Simulation summary

Ba2Ag3P [Pmm2] by DFT-PBEsol → volume per atom 26.9 Å^3/atom
MgMoTeO6 [P312] by PBEsol+SOC → calculated smallest valence-to-conduction band gap at the same k-point 1.325 eV
CuPt-ordered Ga2PAs [R3m], +0.5% biaxial strain in the (0001) plane by DFT-PBEsol → volume per atom 21.5 Å^3/atom
MnSnAl [P4_2/mmc] by DFT (r2SCAN) (remark: doubtful) → modulus of rigidity (Hill average) 48.44 GPa, Young's modulus (Voigt–Reuss–Hill average) 119.7 GPa, elastic constant C11 171.1 GPa, elastic constant C12 11.56 GPa, elastic constant C13 41.01 GPa, elastic constant C33 149.7 GPa